{"formula": "tetragonal Fe1 Mn4", "sg": "I4/m, #87", "case": "P = 6 GPa", "xc": "r²SCAN", "remark": "doubtful: it relaxed to a cell whose proportions differ from the given one's by over 8%", "DOS within ~0.2 eV of E_F [states/eV per atom]": 0.946, "spin polarisation near the Fermi level [%]": 53.91, "highest spin moment of any atom [Bohr magnetons]": 2.349}